Computed values

Within DFT-PBEsol, WMoSi4 (Cmme) is found to have a mean atomic volume of 13.3 Å³ per atom.

Within GFN1-xTB (tight binding), ordered Sn0.0625Si0.25Ge0.6875 (Pm, #6) is found to have a mean atomic volume of 24.1 Å³ per atom.

Ta2WMoSi8 (Cmm2) was studied in PET-OMAD-S (machine-learned potential), where its mean atomic volume equals 13.9 Å³ per atom.

ordered In0.6Al0.4As0.2Sb0.8 (Cm, #8) was studied in PET-MAD-S 1.6 (machine-learned potential), where its mean atomic volume equals 31.2 Å³ per atom.

Within DFT-PBEsol, rock-salt HfC (Fm-3m) is found to have a mean atomic volume of 12.3 Å³ per atom.

Sn3CGe2 (P3m1, #156) was studied in DFT-PBEsol, where its mean atomic volume equals 24.1 Å³ per atom.

Within SevenNet-0 (machine-learned potential), PtCuAl (Ima2) (remark: doubtful: it relaxed to a cell whose proportions differ from the given one's by over 8%) is found to have a mean atomic volume of 14.3 Å³ per atom.

SnPb3Se4 (Pm-3m) was studied in DFT-PBEsol, where its mean atomic volume equals 27.9 Å³ per atom.